Formula & Symmetry & System & Functional & Remark & Ionization potential [eV] & experiment \\
\hline
potassium dititanate (K$_{2}$Ti$_{2}$O$_{5}$) & #12 & (001)-oriented surface & r²SCAN & - & 5.31 & - \\
Au1 Ca2 P1 & #225 & (111)-oriented surface & r²SCAN & - & 3.29 & - \\
Ca2 Cl2 O2 & #164 & (0001)-oriented surface & r²SCAN+rVV10 & - & 8.09 & - \\
Ga2 Mg1 N4 Si1 & #31 & (110)-oriented surface & r²SCAN & - & 5.16 & - \\
Cu1 Li2 Se4 Ta1 & #111 & (100)-oriented surface & r²SCAN & - & 4.41 & - \\
NOF3 & Pa-3 & (210) surface & r²SCAN & - & 10.10 & - \\
B1 Cu2 Pm1 S4 & #40 & (100)-oriented surface & r²SCAN & 4f levels left out & 5.37 & - \\
wurtzite-derived beryllium silicon nitride & - & (110)-oriented surface & r²SCAN+rVV10 & - & 5.52 & - \\
Cu2Se & P-1 & (001) surface & r²SCAN+rVV10 & - & 4.53 & - \\
As1 O6 Sb3 & #7 & (010)-oriented surface & r²SCAN+rVV10 & - & 5.65 & - \\
P3 Pb4 Sb1 & #147 & (0001)-oriented surface & r²SCAN+rVV10 & - & 4.28 & - \\
KFeS2 & C2/c & (010) surface & r²SCAN & - & 4.62 & - \\
alpha-germanium & - & (100)-oriented surface & r²SCAN & - & 4.83 & Ge (Fd-3m): ionisation energy 4.74 eV (single crystal, cleaved surface after annealing at 450 K, p-type sample, photoelectric threshold) \\
yttrium oxide fluoride (YOF) & #61 & (100)-oriented surface & r²SCAN & - & 6.88 & - \\
In1 Mg2 Sb1 Te2 & #156 & (11$\bar{2}$0)-oriented surface & r²SCAN+rVV10 & - & 5.37 & - \\
Ba1 S3 Sn1 & #62 & (011)-oriented surface & r²SCAN & - & 5.63 & - \\
Al1 H1 Te1 & #61 & (001)-oriented surface & r²SCAN+rVV10 & - & 6.21 & - \\
lead fluosilicate (PbSiF$_{6}$) & #13 & (10$\bar{2}$)-oriented surface & r²SCAN+rVV10 & - & 9.35 & - \\
Ga2 Hg1 S2 & #166 & (0001)-oriented surface & r²SCAN+rVV10 & - & 6.28 & - \\
B3 O12 Pa1 Ta2 & #141 & (103)-oriented surface & r²SCAN & - & 7.19 & - \\
ZnTe & P6422 & (10-12) surface & r²SCAN+rVV10 & - & 5.42 & ZnTe (phase not stated): ionisation energy 5.76 eV (photothreshold) \\
Fe4 O7 Sr1 & #149 & (11$\bar{2}$0)-oriented surface & r²SCAN & - & 5.31 & - \\
As1 Na1 S1 Si1 & #38 & (100)-oriented surface & r²SCAN+rVV10 & - & 3.83 & - \\
trifluorosulfonium tetrafluoroborate ((SF$_{3}$)(BF$_{4}$)) & #121 & (110)-oriented surface & r²SCAN+rVV10 & - & 9.39 & - \\